Simulation summary

* La6YAl [P4/mmm]: DFT (r2SCAN) N(E) within ~0.4 eV of EF 1.309 states/eV per atom
* AgYS2 [P2/m, no. 10], Cd(Ag), substituted fraction x = 1/8: DFT (r2SCAN) (remark: doubtful: it includes the strain energy of another functional's geometry) ΔE_sub 0.8 eV
* AlCoIrTa [R3m, no. 160], neutral H(i), pure-element reservoirs, 32-atom supercell: rev-vdW-DF2 (remark: doubtful: it includes the strain energy of another functional's geometry) ΔEf 0.9 eV
* MnTe2 [Cmcm, no. 63], neutral C(i), supercell size: 24 atoms, chemical potential limit: Mn-rich: r2SCAN+rVV10 (remark: doubtful: it includes the strain energy of another functional's geometry) ΔEf 3.3 eV
* (0 1 0)-oriented SnSeTe surface [Pnma, no. 62], 6.0 Å slab: hybrid DFT (HSE06) (remark: doubtful: this k-mesh is coarse for a metal) E_vac − E_VBM 5.3 eV
* SnZn2Ru4Ge [P4/mmm, no. 123], Sb(Sn), substituted fraction x = 1/4: DFT (r2SCAN) ΔE_sub -0.3 eV
* Zn4CdTe5 [Cm, no. 8]: DFT-PBEsol atomic volume 29 Å3/atom
* Ru6Al5P [Immm], (001) surface, 18.8 Å film: hybrid DFT (HSE06) workfunction 4.7 eV
* Ca8PN4 [F-43m, no. 216]: DFT-PBEsol lowest zone-center optical phonon frequency (negative if imaginary) 115.8 cm⁻¹
* MoTiW2S8 [P3m1, no. 156], Bi(Mo), substituted fraction x = 1/4: DFT (LDA) N(E) within ~0.4 eV of EF 0.248 states/eV per atom
* TcKCl3 [Cc, no. 9], neutral Cl(i), cell size N_atoms = 40: DFT-PBEsol net spin magnetisation per cell 1 μB, maximum spin magnetic moment on a single atom 0.232 μB
* TaNb2Mo3 [Cmm2], (100) surface, 9.6 Å film: rev-vdW-DF2 (remark: doubtful: it includes the strain energy of another functional's geometry) E_surf 3.4 J/m^2
* Ag3ZnCu2Y6 [I4mm, no. 107]: DFT (r2SCAN) formation energy per atom -0.3 eV atom⁻¹
* GaZnMg4, (110) film, thickness ~12 Å, In replacing the outermost Ga atoms: DFT (r2SCAN) (remark: doubtful) N(E) within ~0.2 eV of EF 0.395 states/eV per atom
* Au2Pd5Fe [I4/mmm, no. 139]: DFT (r2SCAN) N(E) within ~0.4 eV of EF 0.898 states/eV per atom, maximum spin magnetic moment on a single atom 3.656 μB
* CuSiAsS [R3m, no. 160]: PET-OMAD-S (machine-learned potential) Hill-averaged shear modulus GH 37.72 GPa, E_VRH 98.16 GPa, elastic modulus C11 142.5 GPa, elastic modulus C12 61.30 GPa, elastic modulus C13 42.49 GPa, elastic modulus C33 163.0 GPa